With GAM, we obtain for Ba4Cu3AuAs4 (Imm2, #44) (remark: doubtful: it includes the strain energy of another functional's geometry) a formation energy of -0.4 eV/atom.
With PBEsol, we obtain for Fe4Co4Pt (Imm2, #44) a formation energy of 0.0 eV/atom.
With PBEsol, we obtain for ZrTi2N4 (Cmcm, #63) a formation energy of -1.6 eV/atom.
With HSE06, we obtain for Hf4RuZn3 (P4/mmm) (remark: doubtful: it includes the strain energy of another functional's geometry) a formation energy of -0.4 eV/atom.
With SevenNet-l3i5 (machine-learned potential), we obtain for Ti2FeAl3 (P63/mmc, #194) a formation energy of -0.4 eV/atom.
Calculations on CoNi2Al4 (R-3m, #166) with HSE06 (remark: doubtful: it includes the strain energy of another functional's geometry) yield a formation energy of -0.6 eV/atom.
With rev-vdW-DF2, we obtain for GeBiSbTe4 (Cm, #8) a formation energy of -0.1 eV/atom.
Calculations on BaPdAg2In4 (R-3m, #166) with HSE06 (remark: doubtful: it includes the strain energy of another functional's geometry) yield a formation energy of -0.4 eV/atom.
With PBEsol, we obtain for NaLa2TlSe2S2 (P2/m, #10) a formation energy of -1.6 eV/atom.
Calculations on Mo2CoNiSi2 (R3m) with r2SCAN+rVV10 yield a formation energy of -0.1 eV/atom.
Calculations on Sr4Nb3SbO14 (Cm, #8) with LAK (remark: doubtful: it includes the strain energy of another functional's geometry) yield a formation energy of -3.0 eV/atom.
Calculations on Pb5MgTeSe3S2 (I4mm, #107) with r²SCAN yield a formation energy of -0.7 eV/atom.
With MACE-MPA-0 (machine-learned potential), we obtain for lanthanum scandate (R-3, #148) a formation energy of -3.6 eV/atom.
With PET-OMat-S (machine-learned potential), we obtain for Pt5Al (P4/mmm, #123) a formation energy of -0.4 eV/atom.
Calculations on Sr3As2 (Immm) with HSE06 (remark: doubtful: it includes the strain energy of another functional's geometry) yield a formation energy of -1.2 eV/atom. Experimentally, Sr3As2 (phase not stated) has a formation enthalpy of -147.3 kcal/mol (298 K).
With MACE-MPA-0 (machine-learned potential), we obtain for a free-standing 2D crystal of GeSb2SeTe3 (Pm, #6) (1-layer-thick film) (remark: doubtful: it includes the strain energy of another functional's geometry) a formation energy of -0.1 eV/atom.
Calculations on Mg4BC (P3m1) with rSCAN (remark: doubtful: it includes the strain energy of another functional's geometry) yield a formation energy of 0.1 eV/atom.
With SevenNet-0 (machine-learned potential), we obtain for dicalcium aluminate (Ima2, #46) a formation energy of -3.1 eV/atom. In experiments on Ca2Al2O5 (amorphous), the formation enthalpy is -695 kcal/mol, or -3.35 eV/atom (298 K, glass).
Calculations on YHg3 (P63/mmc, #194) with r²SCAN yield a formation energy of -0.4 eV/atom.
Calculations on SrGe2I6 (C2/m) with rev-vdW-DF2 yield a formation energy of -1.1 eV/atom.
With AM05, we obtain for Mg4ScZn5 (P4/mmm, #123) (remark: doubtful: it includes the strain energy of another functional's geometry) a formation energy of -0.1 eV/atom.
Calculations on Ti3Ir2Pd (P4/mmm) with r²SCAN yield a formation energy of -0.8 eV/atom.
With PBEsol, we obtain for zinc diarsenide (Pna21, #33) a formation energy of -0.1 eV/atom. As measured, ZnAs2 (P21/c) has a formation enthalpy of -7.6 kcal/mol (298 K).
Calculations on Ta8Rh2GaSn (P422, #89) with r2SCAN+rVV10 yield a formation energy of -0.2 eV/atom.